DFT results

r2SCAN predicts that SrMg2Sn2 (P4/nmm) has a reflectance (450 nm) of 49 %, a reflectance (550 nm) of 55 %, a reflectance (633 nm) of 47 % and a reflectance (650 nm) of 46 %.
r2SCAN gives ScMgNi2 (Fm-3m) a reflectance (450 nm) of 47 %, a reflectance (550 nm) of 39 %, a reflectance (633 nm) of 51 % and a reflectance (650 nm) of 54 %.